We ran DD-r2SCAN on the Te$_\text{Si}$-Te$_\text{Si}$ complex in c-Si (spin-polarized, total moment 0 μB at charge state +2 and 1 μB at charge state +1) (remark: it has rearranged away from the named sites) and found that its total mass-weighted distortion ΔQ (+2/+1) is 1.10 amu^½ Å and its maximum atomic displacement between charge states +2 and +1 is 0.08 angstrom. We ran RPBE//rev-vdW-DF2 on the reaction Pt(C2H4)F5* → PtF5* + C2H4* on Pt(111) (remark: this method puts whole depositions too far uphill) and found that its reaction energy with each species adsorbed separately is 0.05 eV.